DFT results

Q: What does r²SCAN on HSE06 geometries give for a Na-for-Mg substitution in periclase (MgO) (charge 0, spin 1/2, about Cs symmetry, nucleus: Na with 6 O at 2.17 to 2.23 Å, part of the defect, 2.23 Å from the atom with the most spin) (remark: HSE06, which gave the structure, may spread the hole too far; its structure isn't quite that of the measured centre)?
A: The ²³Na nuclear quadrupole coupling constant is 0.88 MHz and the atomic spin population (Voronoi partitioning) is 0.002 electrons.

Q: What does PBEsol on HSE06 geometries give for a B–Na defect pair (B_Si–Na_i) in α-quartz SiO2 in P3_221 (charge -1, spin 1/2, about C1 symmetry, nucleus: Na with 6 O at 2.14 to 2.49 Å, part of the defect, 3.02 Å from the atom with the most spin) (remark: this charge is never the stable one)?
A: The ²³Na nuclear quadrupole coupling constant is -5.16 MHz and the atomic spin population (Voronoi partitioning) is 0.005 electrons.